Simulation summary

At the HSE06 (relaxed in HSE06) level, one extra H2O molecule (intact or dissociated into two OH groups) in low-density a-InGaZnO4 (5.53 g/cm³) (remark: a learned potential made the glass; not checked against measurements, and a related check on crystals missed) shows a standard deviation over sites beside voids of the energy as two hydroxyls minus that as the intact molecule of 0.37 eV.